Simulation summary

Crystal	Space group	System	Functional	Ionization potential [eV]
Sr5Al2As6 (strontium aluminum arsenide)	Pbam	(110) facet, top layer a half-occupied layer of Sr, then Al, from the bulk band edges	DFT-HSE06	3.41
Na2OsO4 (sodium osmium oxide)	P-62m	(11-20) facet, top layer 2 Na, then 2 O, from the bulk band edges	DFT-HSE06	4.42
CdZnS2 (cadmium zinc sulfide)	P-4m2	(112) facet, top layer S, then CdZn, from the bulk band edges	DFT-r2SCAN	6.24
Sr3Ga3N5 (strontium gallium nitride)	P-1	(100) facet, top layer N, then 2 Sr, from the bulk band edges	DFT-HSE06	3.61